When W2IrNi (space group Pmmm) is calculated with PBE, the ΔHf is -0.11 eV/atom.